First-principles data

According to HSE06 on r²SCAN geometries, an In atom (neighbours O at 2.04, 2.08, 2.09, 2.22 and 2.29 Å; nearest metal Ga at 3.24 Å; 5.14 Å from the defect) at an O vacancy (charge +1; the missing O was bonded to 3 Ga; nearest metals Ga at 2.0 Å, Ga at 2.0 Å, Ga at 2.4 Å, In at 3.4 Å and Ga at 3.7 Å) in a-InGaO (In:Ga = 1:1) (remark: a learned potential made the glass; it may ionize in a larger cell; this form is never the stable one in HSE06) has a s-orbital spin population in the atom's PAW sphere of 0.010 electrons, a spin-up minus spin-down p occupancy of the atom's PAW sphere of 0.004 electrons and a d-projected spin population within the atomic PAW sphere of 0.001 electrons.
At the LAK on r²SCAN geometries level, an In atom (neighbours O at 2.04, 2.06, 2.06, 2.13 and 2.64 Å; nearest metal Zn at 2.81 Å; 4.97 Å from the defect) at an O vacancy (charge +1; the missing O was bonded to 2 In and 1 Ga; nearest metals Ga at 1.8 Å, In at 2.5 Å, In at 2.5 Å, Zn at 2.9 Å and Ga at 3.0 Å) in amorphous mixed oxide of indium, gallium and zinc in the atomic proportions 2:3:1 (remark: a learned potential made the glass; it may ionize in a larger cell; this form is never the stable one in HSE06) shows a s-orbital spin population in the atom's PAW sphere of 0.009 electrons, a spin-up minus spin-down p occupancy of the atom's PAW sphere of 0.005 electrons and a d-projected spin population within the atomic PAW sphere of 0.000 electrons.
At the r2SCAN meta-GGA level, a Zn atom (neighbours O at 1.89, 1.92, 2.03 and 2.13 Å; H at 1.80 Å; nearest metal Zn at 2.94 Å; 1.8 Å from the defect) at interstitial H (charge 0; as H on metal; nearest metals Zn at 1.8 Å, In at 2.0 Å, Zn at 3.1 Å, In at 3.1 Å and Zn at 3.1 Å) in amorphous mixed oxide of indium, gallium and zinc in the atomic proportions 4:2:3 (remark: a learned potential made the glass; the structure isn't a minimum in HSE06; this form is never the stable one in HSE06) shows a s-orbital spin population in the atom's PAW sphere of -0.012 electrons, a spin-up minus spin-down p occupancy of the atom's PAW sphere of -0.010 electrons and a d-projected spin population within the atomic PAW sphere of 0.095 electrons.
At the HSE06 on r²SCAN geometries level, a Zn atom (neighbours O at 1.91, 1.95, 2.03 and 2.05 Å; H at 1.79 Å; nearest metal Ga at 3.05 Å; 1.79 Å from the defect) at interstitial H (charge 0; as H on metal; nearest metals Zn at 1.8 Å, Zn at 2.0 Å, In at 2.3 Å, Ga at 2.7 Å and Ga at 3.1 Å) in a-InGaZnO$_{4}$ (cooling rate 270 K/ps) (remark: a learned potential made the glass; this form is never the stable one in HSE06) shows a s-orbital spin population in the atom's PAW sphere of -0.016 electrons, a spin-up minus spin-down p occupancy of the atom's PAW sphere of -0.006 electrons and a d-projected spin population within the atomic PAW sphere of 0.064 electrons.
At the HSE06 on r²SCAN geometries level, a Zn atom (neighbours O at 1.92, 1.95, 1.96 and 2.03 Å; nearest metal Zn at 2.87 Å; 4.13 Å from the defect) at an O vacancy (charge +1; the missing O was bonded to 1 In and 2 Zn; nearest metals Zn at 1.5 Å, In at 2.0 Å, Zn at 2.6 Å, Zn at 3.3 Å and Zn at 3.4 Å) in amorphous mixed oxide of indium, gallium and zinc in the atomic proportions 2:1:3 (remark: a learned potential made the glass; it may ionize in a larger cell; this form is never the stable one in HSE06) shows a s-orbital spin population in the atom's PAW sphere of 0.007 electrons, a spin-up minus spin-down p occupancy of the atom's PAW sphere of 0.007 electrons and a d-projected spin population within the atomic PAW sphere of 0.003 electrons.
According to r2SCAN meta-GGA, a Zn atom (neighbours O at 1.95, 1.99, 2.09, 2.13 and 2.43 Å; nearest metal Zn at 2.95 Å; 2.4 Å from the defect) at interstitial H (charge 0; as H on metal; nearest metals Zn at 1.8 Å, Zn at 2.4 Å, Ga at 2.7 Å, Ga at 2.8 Å and In at 3.3 Å) in amorphous mixed oxide of indium, gallium and zinc in the atomic proportions 1:3:6 (remark: a learned potential made the glass; the structure isn't a minimum in HSE06; this form is never the stable one in HSE06) has a s-orbital spin population in the atom's PAW sphere of -0.003 electrons, a spin-up minus spin-down p occupancy of the atom's PAW sphere of -0.002 electrons and a d-projected spin population within the atomic PAW sphere of 0.005 electrons.
At the HSE06 on r²SCAN geometries level, an O atom (neighbours Zn at 1.91 Å (which has 4 O), Zn at 1.96 Å (4 O), Zn at 2.01 Å (4 O), Zn at 2.02 Å (4 O); 3.06 Å from the defect) at an O vacancy (charge +1; the missing O was bonded to 4 Zn; nearest metals Zn at 2.0 Å, Zn at 2.0 Å, Zn at 2.1 Å, Zn at 2.2 Å and Zn at 2.8 Å) in a-GaZnO (Ga:Zn = 1:5) (remark: a learned potential made the glass; it may ionize in a larger cell; this form is never the stable one in HSE06) shows a s-orbital spin population in the atom's PAW sphere of 0.006 electrons and a spin-up minus spin-down p occupancy of the atom's PAW sphere of 0.031 electrons.
According to r2SCAN meta-GGA, a Ga atom (neighbours O at 1.82, 1.82 and 1.83 Å; nearest metal Zn at 2.84 Å; 1.92 Å from the defect) with the most spin in its sphere at an O vacancy (charge +1; the missing O was bonded to 2 Ga and 1 Zn; nearest metals Ga at 1.8 Å, Ga at 1.9 Å, Zn at 2.7 Å, Ga at 3.5 Å and Zn at 3.6 Å) in amorphous mixed oxide of indium, gallium and zinc in the atomic proportions 1:3:2 (remark: a learned potential made the glass; this form is never the stable one in HSE06) has a s-orbital spin population in the atom's PAW sphere of 0.050 electrons, a spin-up minus spin-down p occupancy of the atom's PAW sphere of 0.077 electrons and a d-projected spin population within the atomic PAW sphere of 0.011 electrons.